LAK ΔSCF on r2SCAN geometries run on low-density non-crystalline InGaZnO4 (mass density 5.24 g/cm³), Ga atom (with a share of the trapped electrons; neighbours O at 1.87, 1.90 and 1.92 Å; nearest metal Zn at 2.51 Å; 1.81 Å from the defect) at an O vacancy (charge 0; the missing O was bonded to 1 In, 1 Ga and 1 Zn; nearest metals Zn at 1.6 Å, Ga at 1.8 Å, In at 2.5 Å, Zn at 2.6 Å and In at 3.1 Å) (remark: not checked against measurements; a learned potential made the glass) finished: Ga 2p binding energy relative to the average for gallium in the defect-free film = -0.53 eV
LAK ΔSCF on r2SCAN geometries run on amorphous In-Ga-Zn-O (In:Ga:Zn = 1:3:2), Ga atom (neighbours O at 1.81, 1.82 and 1.87 Å; H at 1.65 Å; nearest metal Ga at 2.81 Å; 1.65 Å from the defect) at an O vacancy holding one H (charge +1; as H on metal; the missing O was bonded to 3 Ga; nearest metals Ga at 1.7 Å, Ga at 2.0 Å, Ga at 2.2 Å, Ga at 3.5 Å and Ga at 3.5 Å) (remark: not checked against measurements; a learned potential made the glass; without the cell's charged background, about 0.2 eV higher per unit of positive charge) finished: Ga 2p binding energy relative to the average for gallium in the defect-free film = 0.19 eV
LAK ΔSCF on r2SCAN geometries run on Ga2O3 in the amorphous phase, Ga atom (with a share of the trapped electrons; neighbours O at 1.88, 1.96, 1.97 and 2.18 Å; nearest metal Ga at 2.41 Å; 3.43 Å from the defect) at interstitial H (charge -1; as a hydroxyl; nearest metals Ga at 2.2 Å, Ga at 2.7 Å, Ga at 3.0 Å, Ga at 3.2 Å and Ga at 3.3 Å) (remark: not checked against measurements; a learned potential made the glass; metals trap two of the electrons, and in HSE06 such forms are almost never as stable as charge +1; includes a lasting rearrangement of the glass; without the cell's charged background, about 0.2 eV higher per unit of positive charge) finished: Ga 2p binding energy relative to the average for gallium in the defect-free film = -0.91 eV